DFT results

formula, space group, case, method, remark, result
SrPd2As2(1 0 0) surface, "P4/nmm, tetragonal", 9.0 Å film, optB86b-vdW, -, mean density of states in a window of roughly ±0.2 eV centred on EF 0.550 states/eV per atom
InSn, P63/mmc, "(10-10) surface, 4.0 Å film", DFT-r2SCAN, doubtful, mean density of states in a window of roughly ±0.2 eV centred on EF 0.681 states/eV per atom
ZrMoSe2Te2, "Pm, monoclinic", "nanosheet, 2 layers", r2SCAN+rVV10, -, mean density of states in a window of roughly ±0.2 eV centred on EF 0.525 states/eV per atom
Y2C electride, "R-3m, rhombohedral", -, DFT-r2SCAN, -, mean density of states in a window of roughly ±0.2 eV centred on EF 0.769 states/eV per atom; ⟨vF⟩ 2.369 10⁵ m/s
AuCuSn2, -, "(10-10)-oriented film, about 7 Å thick, with Bi for the outermost Sn", revPBE, doubtful, mean density of states in a window of roughly ±0.2 eV centred on EF 0.342 states/eV per atom
RuCoZnGe, F-43m, -, DFT-PBEsol, doubtful, mean density of states in a window of roughly ±0.2 eV centred on EF 0.398 states/eV per atom
HfZrC2, "P4/mmm, tetragonal", -, revPBE, -, mean density of states in a window of roughly ±0.2 eV centred on EF 0.140 states/eV per atom
Pt(0 0 1) surface, -, 9.9 Å film, r2SCAN+SOC, -, mean density of states in a window of roughly ±0.2 eV centred on EF 1.577 states/eV per atom
δ-TiH2(1 1 0) surface, -, 14.1 Å film, DFT (LDA), -, mean density of states in a window of roughly ±0.2 eV centred on EF 0.566 states/eV per atom
CaZrGa2Pb2(0 1 0) surface, "Amm2, orthorhombic", 6.5 Å film, DFT (LDA), -, mean density of states in a window of roughly ±0.2 eV centred on EF 0.569 states/eV per atom
B2 LuAu(1 1 0) surface, "Pm-3m, cubic", 20.0 Å film, WC, -, mean density of states in a window of roughly ±0.2 eV centred on EF 0.571 states/eV per atom
MnCoAlSi(1 1 0) surface, "F-43m, cubic", 5.9 Å film, DFT-PBE, doubtful, mean density of states in a window of roughly ±0.2 eV centred on EF 1.390 states/eV per atom
AlB2-type ZrB2(11-20) surface, -, 7.9 Å film, DFT (LDA), -, mean density of states in a window of roughly ±0.2 eV centred on EF 0.454 states/eV per atom
SnGe(0 0 1) surface, "Pmma, orthorhombic", "12.3 Å film, hydrogen-capped", DFT-PBE, doubtful, mean density of states in a window of roughly ±0.2 eV centred on EF 0.041 states/eV per atom
Pd2Ni5(1 0 0) surface, "C2/m, monoclinic", 12.0 Å film, DFT-PBEsol, -, mean density of states in a window of roughly ±0.2 eV centred on EF 1.650 states/eV per atom; degree of spin polarisation around EF -82.60 %; maximum site-projected spin moment 0.847 Bohr magnetons
FeOCl, "Pmmn, orthorhombic", -, rev-vdW-DF2, -, mean density of states in a window of roughly ±0.2 eV centred on EF 1.064 states/eV per atom; degree of spin polarisation around EF -45.43 %; maximum site-projected spin moment 3.322 Bohr magnetons
orthorhombic As, -, "nanosheet, 4 layers", DFT (LDA), -, mean density of states in a window of roughly ±0.2 eV centred on EF 0.075 states/eV per atom
In2Bi(11-20) surface, "P-6m2, hexagonal", 10.9 Å film, DFT-PBE, -, mean density of states in a window of roughly ±0.2 eV centred on EF 0.475 states/eV per atom
WP2, C2/m, "(100) surface, 7.4 Å film", DFT-PBE, -, mean density of states in a window of roughly ±0.2 eV centred on EF 0.535 states/eV per atom
RhCo2(10-10) surface, "P-3m1, trigonal", 6.7 Å film, DFT-PBEsol, -, mean density of states in a window of roughly ±0.2 eV centred on EF 1.326 states/eV per atom; degree of spin polarisation around EF -30.07 %; maximum site-projected spin moment 1.887 Bohr magnetons
CoPd(10-10) surface, "P-3m1, trigonal", 4.5 Å film, DFT (LDA), -, mean density of states in a window of roughly ±0.2 eV centred on EF 1.230 states/eV per atom; degree of spin polarisation around EF -63.96 %; maximum site-projected spin moment 1.870 Bohr magnetons
WC-type TaN(11-20) surface, -, 8.9 Å film, rev-vdW-DF2, -, mean density of states in a window of roughly ±0.2 eV centred on EF 0.527 states/eV per atom
AuCuSnBi(11-20) surface, "P3m1, trigonal", 4.4 Å film, DFT-PBEsol, -, mean density of states in a window of roughly ±0.2 eV centred on EF 0.358 states/eV per atom
W3Ge2Si4, "C2/m, monoclinic", -, SCAN, -, mean density of states in a window of roughly ±0.2 eV centred on EF 0.079 states/eV per atom
orthorhombic Ag3Sn(1 0 0) surface, -, 4.8 Å film, DFT-PBEsol, -, mean density of states in a window of roughly ±0.2 eV centred on EF 0.472 states/eV per atom
AgCu2Sn, P-6m2, "(11-20) surface, 6.1 Å film", DFT-PBEsol, "doubtful: the cells may differ in a second way, such as a distortion that only some of them made, so their differences needn't come from the stated change", mean density of states in a window of roughly ±0.2 eV centred on EF 0.469 states/eV per atom
MnFeNi2(1 0 0) surface, "I-4m2, tetragonal", 7.1 Å film, DFT-PBE, -, mean density of states in a window of roughly ±0.2 eV centred on EF 1.008 states/eV per atom; degree of spin polarisation around EF -49.97 %; maximum site-projected spin moment 3.846 Bohr magnetons
LiFeI4, "C2/m, monoclinic", "nanosheet, 2 layers", rev-vdW-DF2, -, mean density of states in a window of roughly ±0.2 eV centred on EF 0.944 states/eV per atom; degree of spin polarisation around EF -18.80 %; maximum site-projected spin moment 3.413 Bohr magnetons
SnTe2, Pa-3, "(001) surface, 11.2 Å film", DFT-r2SCAN, -, mean density of states in a window of roughly ±0.2 eV centred on EF 0.348 states/eV per atom
FeNiB(1 1 0) surface, "Fmmm, orthorhombic", 5.3 Å film, DFT-r2SCAN, -, mean density of states in a window of roughly ±0.2 eV centred on EF 0.569 states/eV per atom; degree of spin polarisation around EF -46.99 %; maximum site-projected spin moment 3.002 Bohr magnetons
CoAuPb4(1 0 0) surface, "I422, tetragonal", 13.8 Å film, DFT-PBEsol, -, mean density of states in a window of roughly ±0.2 eV centred on EF 0.667 states/eV per atom
Ti2Ni2GeSi(0 1 0) surface, "P2_1/m, monoclinic", 7.3 Å film, DFT (LDA), -, mean density of states in a window of roughly ±0.2 eV centred on EF 1.038 states/eV per atom